We ran r2SCAN+U on Ni4(PO4)3 [P21/c] (remark: the magnetic order is undecided) and found that its maximum local moment m_max is 1.72 Bohr magnetons, its saturation magnetic polarisation Js is 0.17 T, its Fermi-level spin polarization magnitude is 100 % and its energy of the lowest non-ferromagnetic order relative to the ferromagnetic state is -2 meV per magnetic atom.
When Zn2BeO3 [Cmc21] is calculated with r2SCANh, the mean atomic volume is 9.8 Å³ per atom.
We ran r2SCAN meta-GGA on La3ZrPd12 [Im-3m] and found that its heat of formation is -0.82 eV/atom.
When Bi3ScSe6 [P21/m] is calculated with r2SCAN+rVV10, the mean atomic volume is 27.3 Å³ per atom.
When Hf2AlN MAX phase is calculated with Boltzmann equation in r2SCAN (remark: without scattering by electrons; metallic, and in good metals electrons carry most of the heat; the lattice part leaves out scattering by electrons, so may be too high), the κe at 300 K (Wiedemann–Franz, r2SCAN) is 40.00 W/(m K), the ratio of largest to smallest principal lattice thermal conductivity at 300 K from the phonon Boltzmann equation at the r²SCAN level is 1.73, the lattice thermal conductivity along the least conductive direction at 300 K (BTE, r2SCAN) is 16.22 W/(m K) and the average lattice thermal conductivity at 300 K (r2SCAN) is 24.1 W/(m K).
We ran HSE06 hybrid DFT on Pb2B2O5 [P1] and found that its largest principal value of the lattice thermal conductivity tensor at 300 K (HSE06, phonon BTE) is 1.45 W/(m K).
When Fe8Al3 [R-3m] is calculated with r2SCAN meta-GGA, the mean atomic volume is 12.2 Å³ per atom.
When the (001) surface of LaI2Br [Cmc21] is calculated with r2SCAN+rVV10, the γ_surf is 0.22 J m-2.
When BaCa2Y6O12 [P-6] is calculated with PBE0, the theoretical band gap Eg is 5.31 eV.
We ran r2SCAN meta-GGA on Pd7InAs2 [I4/mmm] and found that its magnetization M is 0.00 μB/atom.
We ran Boltzmann equation in the hybrid HSE06 on PbZrO4 [P2/c] (temperature: 300) and found that its orientationally averaged κph at T = 300 K from the BTE with HSE06 force constants is 9.78 W/(m K), its κL along the lowest-κ direction at 300 K (HSE06, BTE) is 7.56 W/(m K), its lattice thermal conductivity anisotropy ratio κ_max/κ_min at 300 K (BTE, HSE06) is 1.53, its mean relative phonon linewidth at 300 K (BTE, HSE06) is 1.72 % and its wave-like tunneling fraction of κL at 300 K from the Boltzmann transport equation with HSE06 is 3.86 %.
When Sc4HfN4 [I4/m] is calculated with r2SCAN meta-GGA, the mean atomic volume is 12.8 Å³ per atom.
We ran HSE06 with spin-orbit coupling where it matters, at 300 K on RbSb5S8 [Cm] and found that its HSE06 density-of-states hole mass mdh is 3.20 m₀.
We ran B3LYP on InPS4 [I-4] (remark: without LO-TO splitting) and found that its maximum zone-center phonon frequency (no LO-TO splitting) is 529 cm⁻¹.
When the (10-13) surface of CaSb4Te7 [P-3m1] is calculated with r2SCAN+rVV10, the γ_surf is 0.43 J m-2.
When CaZnTeS [P3m1] is calculated with Boltzmann equation in r2SCAN, the proportion of κL due to wave-like phonon tunnelling at 300 K (Boltzmann equation, r2SCAN) is 4.39 %, the ratio of largest to smallest principal lattice thermal conductivity at 300 K from the phonon Boltzmann equation at the r²SCAN level is 3.52, the lattice thermal conductivity along the least conductive direction at 300 K (BTE, r2SCAN) is 0.90 W/(m K), the mean phonon Γ/ω at 300 K (r2SCAN BTE) is 4.76 % and the average lattice thermal conductivity at 300 K (r2SCAN) is 2.41 W/(m K).